First-principles data

Task: estimate the PET-MAD-S 1.6 (machine-learned potential) result for sinoite (N2OSi2).
Answer: average lattice thermal conductivity at 300 K 79.09 W/(m·K) and lattice thermal conductivity (κ_xx + κ_yy + κ_zz)/3 at 300 K with one isotope per element 80.42 W/(m·K)